At the r2SCAN level, Cu on Zn's site at the threading screw (c-type) dislocation in ZnO (P63mc) (Burgers vector [0001], line along [0001], lowest core structure found, one defect per 10.4 Å of line) shows a nearest-neighbour distance of Cu in the bulk, charge state 0 of 1.89 Å, a q_Löwdin(Cu), bulk, defect charge 0 of 1.22 e, a Hirshfeld-projected atomic moment of copper in the bulk for defect charge 0 of 0.70 μB and a defect-induced volume change upon relaxation in the bulk, charge 0 of -0.3 Å3.